DFT results

We ran r2SCAN ΔSCF on r2SCAN+rVV10 geometries on a surface Si atom (bonded to 4 Ni and Si, and to Cl of the adsorbate; 0.1 Å above the adsorbate-free surface's top heavy atom) beside adsorbed atomic Cl on pristine (010) facet of Pnma NiSi (smallest lattice constant b) (surface coverage 0.89 nm⁻²) (remark: its lab check passed, but had no case like this; the thin slab distorts; the surface is metastable, as it has a lower form) and found that its Si 2p3/2 core-level binding energy (CLBE, Fermi-level reference, aligned to one measured peak) is 99.86 eV, its XPS chemical shift of Si 2p3/2 from the substrate component is 0.29 eV, its Si 2p3/2 BE shift from the substrate line (initial-state part only) is 0.20 eV and its core-hole screening contribution to the Si 2p3/2 BE shift relative to the substrate signal is 0.09 eV. We ran DFT-r2SCAN on interstitial H near the interface of amorphous HfO2 on amorphous InGaZnO4 (1.0 Å into the amorphous InGaZnO4 from interface 2, bonded to 1 O at charge +1, bonded to 1 Hf + 1 In at charge -1) (remark: one site in one model; shallow levels aren't counted) and found that its q for E$_{VBM}$ ≤ E$_{F}$ ≤ E$_{CBM}$ in a-InGaZnO$_{4}$ is 1 e. When an In atom (bonded to 5 O and 1 H; to 6 O without the defect; 2.00 Å from the defect) at interstitial H (charge -1; as H on metal; nearest metals In at 1.9 Å, In at 2.0 Å, Ga at 2.6 Å, Ga at 3.1 Å and In at 3.1 Å) in a-InGaZnO (In:Ga:Zn = 2:2:1) is calculated with HSE06 on r2SCAN geometries (remark: such values missed their lab check, which had only other elements; a learned potential made the glass; usually not the lowest form at this charge), the ¹¹⁵In quadrupolar coupling constant C_Q is -209 MHz. When a C atom (in C3H9AlNO; bonded to H, O and 2 C) of the adsorbed product of the step O-AlMe(OiPr)* + NH3 → O-Al(NH2)(OiPr)* + CH4 (earlier: AlMe2(OiPr) monomer binds at O-H and loses Me as CH4) on α-cristobalite SiO2(101) with 4.9 single silanols per nm² (coverage 0.61 per nm²) is calculated with HSE06 ΔSCF on r2SCAN+rVV10 geometries (remark: its lab check passed, but had no case like this; the product may have lower forms), the C 1s binding energy (referenced to the vacuum level of the adsorbate-free surface, calibrated to one measured line) is 292.01 eV. When an isolated pair of neutral Sc and Sn atoms (lowest electronic state found, head-on collision, by centre-of-mass energy) is calculated with scalar-relativistic CCSD(T) (remark: not checked against measurements), the distance of closest approach at 1 eV is 2.107 Å, the distance of closest approach at 3 eV is 1.944 Å, the distance of closest approach at 10 eV is 1.697 Å, the distance of closest approach at 30 eV is 1.433 Å, the distance of closest approach at 100 eV is 1.124 Å and the distance of closest approach at 300 eV is 0.846 Å. When the gold–aluminum complex (AuSi–AlSi) in diamond cubic Si (N↑ − N↓ equivalent to 1 μB at q = -1 and 0 μB at q = -2) is calculated with DFT-r2SCAN (remark: one charge would lose its carrier to a band; such values missed their lab check), the structural relaxation energy of the q = -1 state from the atomic positions of the q = -2 state is 0.08 eV, the electron–phonon coupling strength (Huang–Rhys factor) in charge state -1, from the geometry of charge state -2 is 5.4, the energy of the effective phonon mode at charge -1, 1D configuration coordinate for the -1/-2 transition is 15 meV, the structural relaxation energy of the q = -2 state from the atomic positions of the q = -1 state is 0.11 eV, the electron–phonon coupling strength (Huang–Rhys factor) in charge state -2, from the geometry of charge state -1 is 7.4 and the energy of the effective phonon mode at charge -2, 1D configuration coordinate for the -1/-2 transition is 15 meV. When the gas-phase dissociation GaMe(O2CH)⁻ → Ga(O2CH)⁻ (rearranged) + CH3 is calculated with ωB97M-V//ωB97X-D3(BJ) (remark: not checked against measurements), the dissociation energy at 0 K is 2.61 eV. We ran PBE0-D3(BJ) on gaseous Y(NHtBu)3 and found that its electric dipole moment is 0.03 D, its highest occupied molecular orbital (HOMO) energy is -5.82 eV, its calculated ΔE$_{HOMO}$-LUMO is 4.68 eV, its ZPE correction to the electronic energy is 1078.5 kJ/mol, its standard-state entropy at 298 K is 649 J/(mol K) and its wavenumber of the strongest IR-active mode in the harmonic approximation is 1251 1/cm.